First-principles data

Q: What does r2SCAN give for a pair made of a F-on-O substitution and the O vacancy in rutile O2Ti in P42/mnm (defect charge of +3) (remark: such values missed their lab check, which had only other elements)?
A: The Ti 2p initial-state CLS (binding-energy scale, perfect-crystal reference) of one atom at a distance of 1.7 Å from the defect centre is -0.33 eV, the Ti 2p initial-state CLS (binding-energy scale, perfect-crystal reference) of one atom at a distance of 2.6 Å from the defect centre is -0.09 eV, the Ti 2p initial-state CLS (binding-energy scale, perfect-crystal reference) of one atom at a distance of 2.7 Å from the defect centre is -0.30 eV, the Ti 2p initial-state CLS (binding-energy scale, perfect-crystal reference) of one atom at a distance of 3.1 Å from the defect centre is -0.45 eV and the Ti 2p initial-state CLS (binding-energy scale, perfect-crystal reference) of one atom at a distance of 3.4 Å from the defect centre is -0.08 eV.

Task: estimate the PBEsol on HSE06 geometries result for a pair made of a C-on-N substitution and a Li-on-Al substitution in wurtzite AlN in P63mc (charge -2, spin 1/2, about C3v symmetry, nucleus: Li with 3 N at 1.99 to 2.00 Å and 1 C at 2.21 Å, part of the defect, 2.21 Å from the atom with the most spin).
Answer: ⁷Li isotropic hyperfine coupling constant 7.54 MHz, dipolar HFCC A_dip of ⁷Li (A∥ = A_iso + 2A_dip) 3.99 MHz, e²qQ/h for ⁷Li -0.24 MHz and N↑ − N↓ in the atom's Voronoi cell 0.073 electrons

Q: What does TASK give for W on Ga's site near the interface of amorphous Al2O3 on β-Ga2O3(-201) (site 0.3 Å deep in the β-Ga2O3 layer from interface 1) (remark: one site in one model; shallow levels aren't counted)?
A: The stable charge state at EF = VBM of β-Ga2O3 is 3 e and the stable charge state at EF = CBM of β-Ga2O3 is 1 e.

Task: estimate the HSE06 on r²SCAN geometries result for an O atom (bonded to 2 Ga and 1 Zn; 3.45 Å from the defect) at an O vacancy (charge +2; the missing O was bonded to 3 Ga; nearest metals Ga at 1.5 Å, Ga at 2.0 Å, Ga at 2.8 Å, Ga at 3.0 Å and Ga at 3.4 Å) in non-crystalline Ga-Zn oxide of metal composition Ga:Zn = 5:1 (remark: such values missed their lab check; a learned potential made the glass).
Answer: oxygen-17 quadrupolar coupling C_Q 5.30 MHz

Task: estimate the DD-PBE0 on HSE06 geometries result for Fe on Ga's site next to Li on Ga's site in wurtzite GaN in P63mc (charge -1, spin 3, about Cs symmetry, nucleus: Ga with 4 N at 1.94 to 1.95 Å, 3.21 Å from the atom with the most spin, mean of 2 alike) (remark: a state with opposed spins is lower; not HSE06's ground state; the isotropic part lacks core polarization).
Answer: isotropic hf interaction constant a of ⁶⁹Ga 6.10 MHz and dipolar hyperfine coupling T(⁶⁹Ga) (A∥ = A_iso + 2T) 0.72 MHz

Q: What does dielectric-dependent range-separated hybrid r²SCAN give for a free-standing 2H-MoSe2 monolayer containing C_Se next to V_Se in the opposite Se sublayer (remark: the defect holds the carrier little better than the perfect sheet does; such values missed their lab check)?
A: The (2−/−) double acceptor level above the valence band is 2.57 eV, the (2−/−) double acceptor level below the conduction band is -0.14 eV and the (-1/-2) transition level referenced to vacuum is -3.41 eV.

Task: estimate the DD-PBE0 on HSE06 geometries result for a W-on-Ge substitution in rutile GeO2 in P42/mnm (charge +1, spin 1/2, about D2h symmetry, nucleus: O with 3 Ge at 1.85 to 1.92 Å, 4.51 Å from the atom with the most spin, mean of 4 alike).
Answer: ¹⁷O isotropic hyperfine coupling constant -1.37 MHz, ¹⁷O dipolar hyperfine coupling T (A∥ = a_iso + 2T) -0.51 MHz, oxygen-17 quadrupole coupling constant (QCC) 7.88 MHz and N↑ − N↓ in the atom's Voronoi cell 0.002 electrons

Q: What does r2SCAN give for a Zn atom (bonded to 4 O; to 5 O without the defect; 2.64 Å from the defect) at an O vacancy (charge 0; the missing O was bonded to 3 In and 1 Zn; nearest metals In at 1.2 Å, In at 2.2 Å, In at 2.4 Å, Zn at 2.6 Å and In at 3.6 Å) in non-crystalline In-Zn oxide of metal composition In:Zn = 2:1 (remark: such values missed their lab check; a learned potential made the glass; it may ionize in a larger cell)?
A: The ⁶⁷Zn quadrupole coupling constant (C_Q) is 28.1 MHz and the quadrupolar asymmetry is 0.13.

Q: What does PBEsol give for the band of the antisymmetric deformation of CH3 bonded to Pt (mixed with the antisymmetric deformation of CH3 bonded to C; antisymmetric deformation of CH3 bonded to Ir; 5 modes per cell) at the reacting site after the step Pt(MeCp)Me3 → Pt(MeCp)Me2* + Me* on bare Ir(111) (1.0 nm² cell) (remark: not checked against measurements; other bonds also changed, which the equation doesn't show; the product may have lower forms)?
A: The integrated IR absorption intensity per cell, polarised along the surface normal is 2.3 km/mol.

Q: What does CCSD(T) with measured sublimation enthalpies give for the reaction Pt(CH3)3Cp(g) → Pt(s) + 4 C2H2(g) + 3 H2(g)?
A: The reaction enthalpy ΔH at T = 298 K is 7.17 eV.

Q: What does LC-ωPBE-D3(BJ)/SMD//B3LYP-D4 give for the breaking of the Si-C bond by H2O attack on Si(OH)3-CH3 (a molecular model of low-k organosilicate) in aqueous media (1 further explicit water, in pure water, direct path with no adduct) (remark: this method missed its lab check)?
A: The ΔG(separated reactants → reactant complex) at 25 °C is 16.2 kJ mol⁻¹, the Gibbs free energy of the TS relative to separated reactants, Si-O formation with Si-C cleavage and H transfer, at 25 °C is 208.1 kJ mol⁻¹ and the Gibbs free energy change from the separated reactants to the product complex at 25 °C is -68.4 kJ mol⁻¹.

Q: What does PBE0-D3(BJ) on r²SCAN+rVV10 geometries give for the reaction As-As + H2 → As-H + H-As of one molecule with one As-As bond in As2Se3 in the amorphous state (chosen typical bond 2.54 Å, attacked As 2×Se + 1×As, leaving As 2×Se + 1×As at 86°, 96° to the bond) (remark: not checked against measurements; a learned potential made the glass)?
A: The initial-state energy (molecule next to the bond) referenced to the free gas and the bare glass is 0.09 eV.